Computed values

LaYAl2 (space group P4/mmm) by PBEsol => lowest optical phonon at the zone centre (negative if imaginary) 97.61 cm⁻¹
orthorhombic TlK₂Cl₃ (space group Immm), (001) slab, 20.0 Å film by PBEsol => electron affinity 1.23 eV
Al3B2As5 (space group Cm) by HSE06 => calculated widest gap near the Fermi level 1.405 eV, calculated gap between filled and empty levels 1.405 eV
trigonal W₂Ta₂S₅Se₃ (space group P3m1), neutral Ta-on-W antisite defect (Ta_W) (site 1 of 2), 36-atom cell by OFR2 => density of states within about 0.4 eV of the Fermi level 0.438 states/eV per atom
Au3Ag2In (space group P2/m), (001) surface, 19.2 Å film by PBEsol => work function 4.57 eV
melilite-type MgBa₂Ge₂O₇, Cl replacing O (Cl_O) (next to 1 Ge), 1 in 14 by r2SCAN => net spin moment of the cell 1 μB, largest spin moment on one atom 0.145 μB
rhombohedral Al₃AgNi (space group R3m) by MACE-MPA-0 (machine-learned potential) => elastic constant C44 34.00 GPa, Poisson's ratio (Hill average) 0.349, longitudinal speed of sound in a polycrystal 5.062 km/s, transverse speed of sound in a polycrystal 2.435 km/s, elastic Debye temperature 327.9 K
MnFe2F8 (space group I-42m) by LDA+U (remark: not the ground state) => calculated band gap 1.74 eV
triclinic CaGe₂O₅, Zn replacing Ge (Zn_Ge) (site 3 of 3), 1 in 8 by r2SCAN => calculated widest gap near the Fermi level 2.364 eV, calculated gap between filled and empty levels 0.379 eV
Ir4Bi3AsS4 (space group R3) by r2SCAN => bulk modulus 143 GPa
tetragonal InCuNi₂ (space group I4̄m2) by PBEsol => bulk modulus 164 GPa
A15 AlMo₃ (space group Pm3̄n), Zr replacing Al (Zr_Al), 1 in 8 by PET-OMAD-S (machine-learned potential) => substitution energy 2.05 eV
orthorhombic Ir₃B₂ (space group Fdd2), neutral N interstitial (Nᵢ), 30-atom cell by rev-vdW-DF2 => density of states within about 0.4 eV of the Fermi level 0.501 states/eV per atom
V2CoAl (space group I4/mmm), neutral V vacancy (next to 5 Al, 4 Co and 5 V), 32-atom cell by PBEsol+DMFT => largest lasting moment of a d shell in the paramagnet 0.428 μB, largest instantaneous moment of a d shell 1.972 μB
tetragonal Au₂EuGe₂ (space group I4/mmm), neutral vacancy on the Eu sublattice (V_Eu), 25-atom cell, from the pure elements by PBEsol => formation energy 3.85 eV
monoclinic AlSc₄Y₃N₈ (space group P2), neutral vacancy on the Sc sublattice (V_Sc) (site 1 of 4), 32-atom cell, from the pure elements by HSE06 (remark: doubtful: it includes the strain energy of another functional's geometry) => formation energy 11.04 eV